DFT results

## Ta9VMo6 [P4mm, #99], intermediate defect pair
r2SCAN results
minimum V–V separation: 4.533 angstrom